## strontium zinc fluoride SrZnF4 in P4/mmm
PBEsol results
static permittivity: 40